First-principles data

Q: What does r2SCAN give for a Zn atom (neighbours O at 1.88, 1.98 and 2.06 Å; H at 1.71 Å; nearest metal Ga at 2.81 Å; 1.71 Å from the defect) at an O vacancy holding one H (charge +1; as H on metal; the missing O was bonded to 1 Ga and 2 Zn; nearest metals Zn at 1.9 Å, Zn at 2.1 Å, Ga at 2.1 Å, Zn at 2.8 Å and In at 3.3 Å) in amorphous InGaZnO4 (remark: such values missed their lab check; a learned potential made the glass; includes a lasting rearrangement of the glass; the sign means little, as η is near 1)?
A: The ⁶⁷Zn quadrupole coupling constant (C_Q) is -20.4 MHz and the asymmetry parameter of the nuclear quadrupole interaction is 0.96.